optB88-vdW run on Pd2Au2Sn [I4/mmm, tetragonal] finished: ΔE_f = -0.2 eV per atom
BEEF-vdW run on Mn3FeB4 [Pm] finished: ΔE_f = -0.5 eV per atom
DFT-PBEsol run on ordered Al1.5In0.5S2Se [Cm, monoclinic] finished: ΔE_f = -0.9 eV per atom
DFT-r2SCAN run on YScPdCu [Amm2, orthorhombic] finished: ΔE_f = -0.6 eV per atom
DFT-HSE06 run on AlPtS2 [R-3m, rhombohedral] (remark: doubtful: it includes the strain energy of another functional's geometry) finished: ΔE_f = -0.7 eV per atom
RPA@r²SCAN run on BeCd2O3 [Imm2, orthorhombic] finished: ΔE_f = -1.7 eV per atom
mBEEF run on Ta2WMo2 [I4mm] (remark: doubtful: it includes the strain energy of another functional's geometry) finished: ΔE_f = -0.2 eV per atom
DFT-PBEsol run on FeNi3Al4 [P4/mmm] finished: ΔE_f = -0.6 eV per atom
mBEEF run on Co2RhAl3 [P4/mmm, tetragonal] finished: ΔE_f = -0.9 eV per atom
N12 run on Zn3GeN [Pm-3m, cubic] finished: ΔE_f = 0.4 eV per atom
DFT-PBEsol run on CsK2As [Fm-3m, cubic] finished: ΔE_f = -0.3 eV per atom
PET-OMAD-S (machine-learned potential) run on MgPt6Pd [Fm-3m, cubic] finished: ΔE_f = -0.3 eV per atom